| crystal | symmetry | case | theory | remark | result |
|---|---|---|---|---|---|
| tetragonal TiHf2N3 | I4/mmm, no. 139 | - | PBEsol | - | density of states within about 0.4 eV of the Fermi energy 0.352 states/eV per atom |
| orthorhombic WC | Immm, no. 71 | substitutional germanium on the carbon site, -1.5% biaxial strain in the (110) plane, 1/16 doping | PBEsol | - | density of states within about 0.4 eV of the Fermi energy 0.474 states/eV per atom |
| tetragonal PtSe | P42/mmc, no. 131 | substitutional antimony on the selenium site, 1 of 16 replaced | LDA | - | density of states within about 0.4 eV of the Fermi energy 0.475 states/eV per atom |
| pyrite-type CuSe2 | - | substitutional sulfur on the selenium site, with 12.5% sulfur | PBE | - | density of states within about 0.4 eV of the Fermi energy 0.565 states/eV per atom |
| tetragonal Cu5Lu | I-4m2, no. 119 | substitutional yttrium on the lutetium site, -2% biaxial strain in the (001) plane, 1/4 doping | PBE | - | density of states within about 0.4 eV of the Fermi energy 0.453 states/eV per atom |
| monoclinic Ti2ZrN3 | C2/m, no. 12 | substitutional niobium on the zirconium site, 1 of 5 replaced | vdW-DF-cx | - | density of states within about 0.4 eV of the Fermi energy 0.425 states/eV per atom |
| hexagonal WTaTe4 | P-6m2, no. 187 | substitutional antimony on the tungsten site, 1 of 4 replaced | rev-vdW-DF2 | - | density of states within about 0.4 eV of the Fermi energy 0.598 states/eV per atom |
| orthorhombic AlGaNAs | Pmm2, no. 25 | substitutional carbon on the nitrogen site, with 25% carbon | r²SCAN | - | density of states within about 0.4 eV of the Fermi energy 0.150 states/eV per atom |
| hexagonal InSc2 | P63/mmc, no. 194 | neutral indium vacancy defect, supercell size: 36 atoms | LDA | doubtful: the average over energy may be far from the value at the Fermi level itself, and can even change the other way | density of states within about 0.4 eV of the Fermi energy 1.208 states/eV per atom |
| Ga3Ge2 | R-3m | - | RPBE | - | density of states within about 0.4 eV of the Fermi energy 0.431 states/eV per atom |
| cubic PtBaP | P213, no. 198 | neutral oxygen interstitial defect, supercell size: 24 atoms | PW91 | - | density of states within about 0.4 eV of the Fermi energy 0.367 states/eV per atom |
| AgAl4 | P-6m2 | Pb substituting for Ag, 25% Pb | PBE | - | density of states within about 0.4 eV of the Fermi energy 0.378 states/eV per atom |
| hexagonal Hf3CN2 | P6322, no. 182 | - | r²SCAN | - | density of states within about 0.4 eV of the Fermi energy 0.248 states/eV per atom |
| RhCu2Al2 | R3m | Si substituting for Al (next to 6 Al, 3 Cu and 3 Rh), 25% Si | r²SCAN | - | density of states within about 0.4 eV of the Fermi energy 0.430 states/eV per atom |
| Ti2Rh | I4/mcm | Ag substituting for Rh, 12.5% Ag | LDA | - | density of states within about 0.4 eV of the Fermi energy 1.543 states/eV per atom |
| C15 Mo2Zr | Fd-3m, no. 227 | neutral molybdenum vacancy defect, supercell size: 24 atoms | r²SCAN+rVV10 | - | density of states within about 0.4 eV of the Fermi energy 0.793 states/eV per atom |
| orthorhombic Ni4La2SiGe3 | Amm2, no. 38 | - | PBEsol | doubtful | density of states within about 0.4 eV of the Fermi energy 0.738 states/eV per atom |
| W2NbTaS8 | - | atomically thin sheet | PBE | - | density of states within about 0.4 eV of the Fermi energy 0.422 states/eV per atom |
| hexagonal MoTaS2Te2 | P-6m2, no. 187 | substitutional antimony on the molybdenum site, 1 of 4 replaced | PBE | doubtful | density of states within about 0.4 eV of the Fermi energy 0.574 states/eV per atom |
| BaNiS2 | P4/nmm | Al substituting for Ni, 12.5% Al | PBEsol | - | density of states within about 0.4 eV of the Fermi energy 0.502 states/eV per atom; spin polarisation in the vicinity of the Fermi level -2.39 % |
| LiTiO2 | I41/amd | - | r²SCAN | - | density of states within about 0.4 eV of the Fermi energy 0.310 states/eV per atom |
| tetragonal Nb2SrBaO6 | P4/mmm, no. 123 | neutral oxygen vacancy defect (site 2 of 3), supercell size: 30 atoms | r²SCAN | - | density of states within about 0.4 eV of the Fermi energy 0.268 states/eV per atom |
| trigonal TaWS3Se | P3m1, no. 156 | neutral tantalum self-interstitial, supercell size: 24 atoms | LDA | - | density of states within about 0.4 eV of the Fermi energy 0.320 states/eV per atom |
| hexagonal SrBa3 | P63/mmc, no. 194 | neutral barium vacancy defect, supercell size: 24 atoms | PBEsol | - | density of states within about 0.4 eV of the Fermi energy 1.688 states/eV per atom |